| Crystal | Case | Method | Remark | ΔE_seg for the lowest-energy segregation site, bulk WSi2 substitutional reference (negative = attractive) [eV] |
|---|---|---|---|---|
| substitutional Al on the W sublattice at the (211) twin boundary in C11b WSi2 | one solute atom per 0.85 nm² | RPBE | not checked against measurements | -1.25 |